[DFT-r2SCAN] m-HfO₂, barium atom occupying a hafnium lattice site neighboring the lithium interstitial (remark: the host may rearrange around Ba_Hf–Li_i(+1); the host may rearrange around Ba_Hf(0)): binding energy (positive if they attract) (Ba_Hf(0) + Li_i(+1) → Ba_Hf–Li_i(+1)) = 0.34 eV